Computed values

r²SCAN+rVV10 run on aminated m-HfO2(001) with 3.8 bridging NH2/nm² and 3.8 bridging OH/nm², surface Hf atom (bonded to 5 O and N, and to F of the adsorbate; 1.2 Å below the adsorbate-free surface's top heavy atom) beside reacted HF (split into F (on Hf) and H (on N)), adsorbate coverage of 0.95 per nm² (remark: the surface is metastable, as it has a lower form; other products may be lower) finished: d_min(Hf–O) = 2.00 Å, largest bond length d(Hf–O) = 2.23 Å, interatomic distance between bonded Hf and N atoms = 2.38 Å, hafnium–fluorine bond distance to the adsorbate = 2.13 Å